DFT results

PBE0 run on monoclinic HfO2 in #14, S(O)-F(i) pair (remark: S_O–F_i can rearrange into a lower defect; the host may rearrange around F_i(0); F_i can rearrange into a lower defect) finished: complex binding energy for (S(O)-F(i))^{+2} from S(O)^{+2} + F(i)^{0} (energy released on pairing) = 2.45 eV
PBE0 run on baddeleyite (ZrO2), Ti(Zr)-V(Zr) pair (remark: Ti_Zr–v_Zr can rearrange into a lower defect; v_Zr can rearrange into a lower defect) finished: complex binding energy for (Ti(Zr)-V(Zr))^{-4} from Ti(Zr)^{0} + V(Zr)^{-4} (energy released on pairing) = 0.61 eV